| compound | space group | case | functional | remark | result |
|---|---|---|---|---|---|
| rs-GaN with 12.5 cation% Ca and 12.5 cation% Ge | - | zero external stress, random alloy modelled by one Ga36Ca6Ge6N48 SQS | HSE06 on r²SCAN+rVV10 geometries | the same calculation in r2SCAN+rVV10 missed its lab check | E − Ewz 701.5 meV per formula unit |
| amorphous Ga-Zn-O with Ga:Zn = 2:1 | - | Ga atom (bonded to 4 O; 3.54 Å from the defect) at an O vacancy (charge 0; the missing O was bonded to 3 Ga; nearest metals Ga at 1.4 Å, Ga at 1.6 Å, Ga at 2.0 Å, Zn at 3.4 Å and Ga at 3.5 Å) | HSE06 on r²SCAN geometries | such values missed their lab check; a learned potential made the glass; the sign means little, as η is near 1 | ⁷¹Ga C_Q -8.2 MHz |
| N2H4/bixbyite-Y2O3(111) (clean surface) | - | undissociated, 0.52 molecules/nm² | RPBE-D3//r²SCAN+rVV10 | - | energy of adsorption, negative when adsorption is favorable -1.30 eV |
| tetragonal polymorph of ZrO2 (P42/nmc) with 6.25% of its cation sites taken by Al and 6.25% by Ta | - | Zr28Al2Ta2O64 SQS supercell, one configuration, matched to the polar phase's (001) plane at -2% biaxial strain, own lowest-energy orientation | r²SCAN+rVV10 | - | average bond distance of Zr to its bonded neighbors 2.130 angstrom |
| α-cristobalite SiO2(101) at a hydroxyl coverage of 4.9 nm⁻² (one OH per silanol Si) | - | reaction O-Zr(C5H5)(NMe2)2* + H2 → O-ZrH(C5H5)(NMe2)* + HNMe2 (co-reactant's ligand exchange; following O-H* + ZrCp(NMe2)3 → O-Zr(C5H5)(NMe2)2* + HNMe2; the grafted Zr is bonded to one O of the surface), A_cell = 1.63 nm² | r²SCAN+rVV10 | not checked against measurements; includes a rearrangement after desorption; other bonds change too | desorption energy of the gas-phase product -0.27 eV |
| α-aluminium oxide | - | Ge-O pair (Ge_Al–O_i), charge 0, spin 1/2, about C1 symmetry, nucleus: Al with 7 O at 1.85 to 2.15 Å, 1.87 Å from the atom with the most spin | HSE06 | this charge is never the stable one | ²⁷Al quadrupolar coupling constant 2.36 MHz; ηQ 0.14; Voronoi atomic spin population ρ -0.008 electrons; local s-channel spin population (PAW-sphere projection) -0.003 electrons; local p-channel spin population (PAW-sphere projection) -0.004 electrons; d-orbital spin population in the atom's PAW sphere -0.001 electrons |
| amorphous-phase WO3 | - | reaction W-O + H2S → W-SH + H-O of one molecule with one W-O bond, at one 1.7 Å bond picked for a low product, with the attacked W bonded to 4 O, and the leaving O to 1 W | r²SCAN on r²SCAN+rVV10 geometries | the same calculation in r2SCAN+rVV10 missed its lab check on reaction energies; a learned potential made the glass; its cells are open ones, with large voids; the search is unsure in glasses with a metal; the attacked bond doesn't fully break | ΔrE relative to the infinitely separated molecule and glass, negative if exoergic -0.74 eV |
| titania | P42/mnm | brittle cleavage parallel to the (001) crystallographic plane, rutile phase, mixed Ti/O termination on both faces, cut through a 1.48 Å interlayer gap | r2SCAN | - | rigid decohesion energy at an opening of 1.05 Å 3.388 J/m2; rigid decohesion energy at an opening of 1.4 Å 4.177 J/m2; rigid decohesion energy at an opening of 1.9 Å 4.835 J/m2; rigid decohesion energy at an opening of 2.6 Å 5.245 J/m2; rigid decohesion energy at an opening of 3.6 Å 5.427 J/m2; decohesion energy for complete rigid separation 5.479 J/m2 |
| wurtzite AlN | P63mc | Ti on Al's site next to interstitial H, charge -1, spin 1/2, about Cs symmetry, nucleus: Al with 4 N at 1.85 to 1.91 Å, 3.25 Å from the atom with the most spin, mean of 2 alike | DD-PBE0 on HSE06 geometries | - | ²⁷Al quadrupolar coupling constant -3.40 MHz; Voronoi atomic spin population ρ 0.003 electrons |
| amorphous In-Zn oxide (In:Zn = 1:1) | - | O atom (bonded to 4 Zn; 3.74 Å from the defect) at interstitial H (charge -1; as a hydroxyl; nearest metals Zn at 2.3 Å, In at 2.5 Å, Zn at 2.5 Å, Zn at 2.7 Å and In at 3.0 Å) | r2SCAN | not checked against measurements; a learned potential made the glass; it may ionize in a larger cell; metals trap two of the electrons, and in HSE06 such forms are almost never as stable as charge +1; includes a lasting rearrangement of the glass; without the cell's charged background, about 0.2 eV higher per unit of positive charge; with the core hole its sign may differ | initial-state O 1s core-level binding energy shift relative to the O average in the defect-free film -0.07 eV; initial-state ΔBE(O 1s) vs. the same atom without the defect -0.01 eV |
| zirconium disilicide | Cmcm | Si diffusion via vacancies, self-diffusion, cell axes ordered c < a < b, chemical potentials bounded by the elemental phases or by the onset of spontaneous vacancy formation, other compounds not considered | PBEsol on r²SCAN geometries | the same calculation in r2SCAN missed its lab check; diffusion in real samples may be far faster | diffusion activation energy at the equilibrium vacancy concentration under Zr-rich conditions 1.22 eV; diffusion activation energy at the equilibrium vacancy concentration under Si-rich conditions 2.36 eV |
| monoclinic hafnium dioxide | - | Al-Y pair (Al_Hf–Y_Hf), charge -1, spin 1/2, about C1 symmetry, nucleus: Hf with 7 O at 2.07 to 2.21 Å, 3.17 Å from the atom with the most spin | PBEsol on HSE06 geometries | this charge is never the stable one; the isotropic part lacks core polarization | isotropic hyperfine coupling constant of ¹⁷⁷Hf -7.99 MHz; ¹⁷⁷Hf anisotropic hyperfine parameter b (A∥ = a + 2b) -0.33 MHz |
| molybdenum | Im-3m | Ir diffusion via vacancies, substituting for Mo, as a complex with a vacant Mo site | PBEsol on r²SCAN geometries | not checked against measurements | migration barrier in all three dimensions 1.14 eV; energy of the highest solute–vacancy exchange transition state above the lowest-energy solute–vacancy pair 0.99 eV; solute–vacancy binding enthalpy at 0 K (positive when the pair is bound) 0.53 eV |
| hexagonal La2O3 | P-3m1 | F on O's site, on the O site with 6 La neighbours at a mean 2.73 Å, net spin 0 μB at charge +1 and 1 μB at charge 0 | r2SCAN | the host also self-traps holes; such values missed their lab check | free-to-bound emission linewidth at 0 K (hole capture in charge state 0) 0.47 eV |
| near-interface O vacancy complexed with 2 H atoms for HfO2/SiO2 on Si0.75Ge0.25(001) strained to Si | - | 1.3 Å inside the amorphous SiO2 layer, measured from interface 1 with the upper (001) face of Si0.75Ge0.25 | HISS | one site in one model; one charge is only metastable; the same calculation in HSE06 missed its lab check | trap energy ET − EV for the +2/0 transition, with respect to the Si0.75Ge0.25 valence band -1.11 eV |
| Si(001)-(2×1):H surface, apart from the reacting sites | - | reaction Sb(CH3)3(g) → Sb(CH3)2* + CH3* (dissociative adsorption) at neighbouring atoms of two dimers in one row (bare Si and bare Si), in-plane supercell area 2.36 nm² | transition-state theory on rev-vdW-DF2//r²SCAN+rVV10 | r2SCAN+rVV10 missed its lab check on barriers | log10 of the rate constant in s⁻¹ from the adsorbed state at 400 °C 3.8; log10 of the rate constant in s⁻¹ from the adsorbed state at 600 °C 5.8; log10 of the rate constant in s⁻¹ from the adsorbed state at 800 °C 7.1; log10 of the rate constant in s⁻¹ from the adsorbed state at 1000 °C 8.0 |
| decomposition of SiH4* to SiH3* + H* over silicon-terminated CoSi2(111) with preadsorbed cobalt (5.4 atoms/nm²) | - | slab cell with a surface area of 1.12 nm² | rev-vdW-DF2 | this method missed its lab check on clean surfaces' barriers; no saddle was found on the path | peak energy of the proposed pathway relative to the adsorbed products at infinite separation 1.02 eV; energy of the highest point on the proposed path relative to the gas-phase reactant -1.66 eV |
| α-quartz GeO2 | P3121 | vacancy of Ge, net spin 0 μB at charge 0 and 1 μB at charge -1, in a metastable form at charge -1 | DD-r²SCAN | one charge is never the lowest (negative U); such values missed their lab check | vertical photoionisation energy for electron release from charge state -1 3.46 eV; vertical optical emission energy, defect to valence band, charge -1 before capture 4.37 eV |
| In-Ga-Zn oxide (amorphous, 2:1:3 metal atomic ratio) | - | O atom (bonded to 1 In, 1 Ga and 2 Zn; 3.89 Å from the defect) at an O vacancy holding two H (charge 0; as two H on metals; the missing O was bonded to 3 In and 1 Zn; nearest metals In at 2.0 Å, Zn at 2.3 Å, In at 2.5 Å, In at 2.5 Å and Zn at 2.6 Å) | LAK on r²SCAN geometries | such values missed their lab check; a learned potential made the glass | C_Q(¹⁷O) 2.37 MHz |
| amorphous In-Zn oxide (In:Zn = 1:5) | - | O atom (bonded to 1 In and 3 Zn at 1.93 to 2.43 Å), defect-free, quenched sample 4 | r²SCAN with semicore states | such values missed their lab check; a learned potential made the glass | C_Q(¹⁷O) 2.56 MHz |
| In-Ga-Zn oxide (amorphous, 4:1:1 metal atomic ratio) | - | Ga atom (bonded to 4 O; 3.20 Å from the defect) at an O vacancy holding one H (charge +1; as H on metal; the missing O was bonded to 2 In, 1 Ga and 1 Zn; nearest metals Ga at 1.6 Å, Zn at 2.1 Å, In at 2.4 Å, In at 2.5 Å and Ga at 3.2 Å) | LAK on r²SCAN geometries | such values missed their lab check; a learned potential made the glass | ⁷¹Ga C_Q 17.5 MHz |
| otherwise adsorbate-free GaN(10-10) surface | - | reaction SiH4(g) + NH2* → NH(SiH3)* + H2(g) (exchange with a surface group; the molecule's Si atom gives one of its own H atoms to the leaving group, and takes the surface's) at a surface Ga atom, co-adsorbed H on an adjacent N, slab supercell with 1.32 nm² surface area per side | rev-vdW-DF2//r²SCAN+rVV10 | not checked against measurements; other bonds change too; the reference surface relaxed to a lower form; the surface rearranged as it relaxed | reaction energy ΔE, separated reactants → separated products -1.30 eV; product-complex energy relative to the separated reactants (products adsorbed, not yet desorbed) -1.37 eV; desorption energy of the gaseous product 0.07 eV |
| In-Ga-Zn oxide (amorphous, 1:4:1 metal atomic ratio) | - | O atom (neighbours Ga at 1.85 Å (which has 4 O), Ga at 1.90 Å (3 O), In at 2.14 Å (6 O); 2.48 Å from the defect) at an O vacancy with one H 2.3 Å away (charge 0; as H on metal; the missing O was bonded to 1 In and 2 Ga; the metals nearest to the vacant site are Ga at 1.7 Å, Ga at 2.0 Å, In at 2.2 Å, Zn at 3.1 Å and Ga at 3.2 Å) | LAK on r²SCAN geometries | a learned potential made the glass; this form is never the stable one in HSE06 | l = 0 component of the spin population in the atom's PAW augmentation sphere 0.004 electrons; l = 1 projected spin population in the atom's PAW augmentation sphere 0.041 electrons |
| zinc blende ZnS with Mg on 16.7% of the cation sites | - | stress-free, one quasi-random Zn40Mg8S48 cell | HSE06 on r²SCAN+rVV10 geometries | not checked against measurements | ΔE_VBM with respect to the wurtzite phase (aligned at anion sites) -0.01 eV; CBM relative to wurtzite CBM (aligned at the anions) -0.07 eV |